Nb3Au (space group No. 123), (110) surface plane, 11.9-Å-thick slab
functional: HISS
work function φ: 4.4 eV

Ti6In2O (space group No. 225), (111) surface plane, 19.1-Å-thick slab
functional: HISS
work function φ: 4.5 eV

LuZnSn2, (100) film, thickness ≈ 8 Å, Y substituted for the outermost Lu
functional: DFT-PBEsol
work function φ: 3.8 eV

YCu4Zn2 (space group No. 139), (101) surface plane, 3.9-Å-thick slab
functional: DFT-PBEsol
work function φ: 4.6 eV